First-principles data

According to rev-vdW-DF2, RuOF4 adsorbed on CH3-precovered Ru(0001) with 5.9 CH3 per nm² (slab area 1.02 × 10⁻¹⁴ cm² per cell) (remark: this method missed its lab check on clean surfaces) has an Ead (negative = bound) of -4.34 eV and a ΔΔE_ads vs. clean surface (positive = weaker binding) of 0.27 eV.
At the PBEsol on HSE06 geometries level, a S-on-O substitution adjacent to a Sn-on-Si substitution in low quartz (silicon dioxide) (charge -1, spin 1/2, about C1 symmetry, nucleus: O with 1 Si at 1.57 Å and 1 Sn at 2.00 Å, 2.0 Å from the atom with the most spin) shows a ¹⁷O isotropic hyperfine coupling constant of -21.5 MHz, an A_dip(¹⁷O) (A∥ = A_iso + 2A_dip) of -1.74 MHz, a quadrupolar coupling constant χ of oxygen-17 of -4.82 MHz and a Voronoi spin population of the atom of 0.012 electrons.